Simulation summary

crystal, space group, system, lab value, method, remark, result
PuO, R-3m, "+2.4% uniaxial strain along [1-100], other dimensions held", -, DFT (PBEsol), doubtful, N(E) within ~0.4 eV of EF 1.753 states/eV per atom; strain energy 7.418 meV per atom
infinite-layer SrCuO2, P4/mmm, -, SrCuO2 (phase not stated): optical gap = 1.8 eV (charge-transfer gap), PBEsol+DMFT, -, calculated E_gap 0.00 eV